At the PET-OMat-S (machine-learned potential) level, KLaHf2Se6 (space group P4/mmm) shows a volume of 28.2 Å³/atom.